Simulation summary

r2SCAN predicts that the Sm-Mn compound SmMn2 in Cmcm, #63 has a crystallographic density Dx of 7.04 g cm⁻³ and a N(EF) of 0.85 per eV per atom.